DFT results

* gaseous NHF, name: fluorohydridonitrogen: ωB97M-V//ωB97X-D3(BJ) F 2p character of the excess-electron orbital in the fragmented anion 65 %, N 2p character of the excess-electron orbital in the fragmented anion 33 %, root-mean-square (RMS) radius of the attached electron's orbital in the fragmented anion 1.6 Å